First-principles data

C solute atom in the [001]-tilt Σ5 (310) symmetric grain boundary of bcc Ta, solute concentration at the boundary of 1 atom/1.04 nm²
functional: RPBE
remark: the same calculation in r2SCAN missed its lab check
solute binding energy at the most stable site relative to an interstitial site in bulk Ta, negative if bound: -0.80 eV

gaseous Co(CF3)(CO)4, name: tetracarbonyl(trifluoromethyl)cobalt
functional: G0W0@ωB97X-D3(BJ)//ωB97X-D3(BJ)
remark: not checked against measurements
electron binding energy of occupied level 1, numbered downward from the highest with degenerate levels taken together: 9.0 eV
electron binding energy of occupied level 2, numbered downward from the highest with degenerate levels taken together: 10.4 eV
electron binding energy of occupied level 3, numbered downward from the highest with degenerate levels taken together: 11.2 eV
electron binding energy of occupied level 4, numbered downward from the highest with degenerate levels taken together: 14.5 eV
electron binding energy of occupied level 5, numbered downward from the highest with degenerate levels taken together: 14.9 eV
electron binding energy of occupied level 6, numbered downward from the highest with degenerate levels taken together: 15.6 eV

O₂Si≡Si• centre near the SiO2/Si(110) interface, 1.4 Å into the amorphous SiO2 from interface 1, total charge 0, reaction: Si• + NH3 → Si-NH2 + H
functional: HSE
remark: one path at one site in one model; the bonds that change differ from those named; the released atom ends up bonded, not free; only one step of a longer route, starting from an intermediate; not checked against measurements
energy at the top of the minimum-energy path relative to the unreacted neutral dangling bond and isolated NH3: 0.51 eV

amorphous Ga-Zn oxide (Ga:Zn = 1:5), O atom (bonded to 4 Zn; 3.26 Å from the defect) at an O vacancy holding two H (charge +2; as one H on metal and a hydroxyl; the missing O was bonded to 4 Zn; nearest metals Zn at 1.9 Å, Zn at 2.0 Å, Zn at 2.4 Å, Zn at 2.7 Å and Zn at 3.5 Å)
functional: HSE06 on r2SCAN geometries
remark: such values missed their lab check; a learned potential made the glass
¹⁷O quadrupole coupling C_Q (eQV_zz/h): -2.08 MHz

amorphous In-Ga-Zn oxide (In:Ga:Zn = 5:1:6), In atom (neighbours O at 2.06, 2.10, 2.16, 2.23 and 2.37 Å; nearest metal Zn at 3.14 Å; 4.61 Å from the defect) at an O vacancy (charge +1; the missing O was bonded to 2 In and 2 Zn; nearest metals Zn at 2.1 Å, In at 2.1 Å, Zn at 2.2 Å, In at 2.3 Å and Ga at 3.7 Å)
functional: LAK on r2SCAN geometries
remark: a learned potential made the glass; the structure isn't a minimum in HSE06; it may ionize in a larger cell; this form is never the stable one in HSE06
l = 0 component of the spin population in the atom's PAW augmentation sphere: 0.005 electrons
p-orbital spin population in the atom's PAW sphere: 0.002 electrons
d-orbital spin population in the atom's PAW sphere: 0.000 electrons

adsorbed AlI3 on NiAl(110) (mixed Al/Ni termination, Cl precoverage 7.5 nm⁻²), slab area 0.94 × 10⁻¹⁴ cm² per cell
functional: rev-vdW-DF2
remark: it may split as it lands
total net Bader charge summed over the adsorbate atoms: 0.28 e
ΔWF on adsorption: 0.51 eV
harmonic ν_max of the adsorbate: 386 cm^-1

outward diffusion of Cl at the Si-terminated hexagonal MoSi2(10-11) surface, 1.4 Cl atoms/nm², from its most stable site up to 2.15 Å deep to that on the surface
functional: RPBE on rescaled rev-vdW-DF2 geometries
remark: not checked against measurements; metastable, as a structure with a displaced host atom lies over 1 eV lower; a lower route may have been missed; the saddle leads to a state with a displaced host atom; not the effective barrier, as the route passes a lower minimum that would trap the atom
saddle-point energy relative to the initial site, ZPE not included: 0.18 eV

(2×2)-O_hcp/Ru(0001) at θ_O = 0.25, O atom (in C13H17HfO; bonded to C and Hf) of reacted Hf(MeCp)2Me(OMe) (split into C13H17HfO (on O) and CH3 (on Ru)), adsorbed at an areal density of 0.57/nm²
functional: RPBE ΔSCF on r2SCAN+rVV10 geometries
remark: not checked against measurements; other products may be lower
core-level O 1s binding-energy shift (relative to O bonded to C and Hf in gaseous Hf(MeCp)2Me(OMe), after adding the adsorbate-free surface's work function): -0.38 eV

HfO2 (amorphous) on WS2 (monolayer), O atom (bonded to 3 Hf at 2.02 to 2.13 Å; 1.8 Å from the defect's centre; 3.3 Å into the amorphous HfO2 from the interface) at an O vacancy (charge +2; 4.2 Å into the amorphous HfO2 from the interface) in a stack
functional: HSE06 ΔSCF on HSE06+D3(BJ) geometries
remark: atoms' shifts narrowly missed their lab check; one small model of the interface
XPS binding-energy shift of O 1s from the same atom's defect-free value: 1.16 eV

Au_3 cluster on TiN(111) with F at 100% of the next-layer N sites
functional: r2SCAN+rVV10
remark: an idealized termination; this method missed its lab check; reactions weren't searched for, so a lower one may exist
energy of the surface-bond-breaking configuration relative to the lowest-energy intact configuration: -0.15 eV

niobium interstitial in amorphous Ti35Al15N50, largest interstitial voids as initial sites, relaxed, arithmetic mean over sites
functional: r²SCAN
remark: a learned potential made the glass
net atomic charge of Nb at its resting site from Bader analysis: 1.61 e
V_Bader(Nb) at the energy minimum: 13.3 Å3
magnetic moment of Nb at its equilibrium site: 0 μB
nearest-neighbor distance of Nb in the relaxed structure: 2.08 Å

amorphous Ga2O3, O atom (bonded to 3 Ga; 3.69 Å from the defect) at an O vacancy holding one H (charge +1; as H on metal; the missing O was bonded to 3 Ga; nearest metals Ga at 1.8 Å, Ga at 2.1 Å, Ga at 2.4 Å, Ga at 3.2 Å and Ga at 3.5 Å)
functional: HSE06 on r2SCAN geometries
remark: such values missed their lab check; a learned potential made the glass
¹⁷O quadrupole coupling C_Q (eQV_zz/h): 5.61 MHz

amorphous Ga-Zn oxide (Ga:Zn = 5:1), O atom (neighbours Ga at 1.82 Å (which has 4 O), Zn at 1.99 Å (5 O), Zn at 2.04 Å (6 O), Ga at 2.29 Å (5 O)), defect-free, quenched sample 3, 1 eV broadening, energy scale calibrated to ZnO's measured peak
functional: r2SCAN with a full core hole
remark: not checked against measurements; a learned potential made the glass
O K-edge σ_abs at peak 1 of 2: 1.10 Mb
oxygen K-edge photoabsorption cross section at peak 2 of 2: 0.72 Mb

gaseous Ni(OH), name: hydroxonickel
functional: binary-encounter-Bethe (BEB) theory on Hartree-Fock orbitals with an ωB97M-V threshold
remark: not checked against measurements; Hartree-Fock's electronic state differs from DFT's, so it's rougher
rate coefficient for ionization by electron impact (Maxwell–Boltzmann distribution, k_BT_e = 2 eV): 2.9e-16 m³/s
rate coefficient for ionization by electron impact (Maxwell–Boltzmann distribution, k_BT_e = 3 eV): 1.8e-15 m³/s
rate coefficient for ionization by electron impact (Maxwell–Boltzmann distribution, k_BT_e = 10 eV): 4e-14 m³/s

Hf(CpH)Cl2 adsorbed on Hf/N-terminated HfN(100)
functional: rev-vdW-DF2
total net Bader charge summed over the adsorbate atoms: -0.79 e
ΔWF on adsorption, 1.03 nm² per adsorbate: 0.44 eV
harmonic ν_max of the adsorbate: 3108 cm^-1

Ir(111) (clean), band of the antisymmetric C-H stretch of CH3 bonded to N (2 modes per cell) at the reacting site before the step SiMe3* → SiMe2* + Me* (earlier: SiMe3(NMe2) dissociates at its bond to NMe2), computational cell 1.0 nm² in area
functional: GGA-PBEsol
remark: not checked against measurements
out-of-plane IR intensity per cell: 0.4 km/mol